formula & space group & system & functional & volume [Å³/atom] \\
\hline
SnSi7Ge8 & Cm & +2.4% biaxial strain in the (100) plane & PBE & 23.7 \\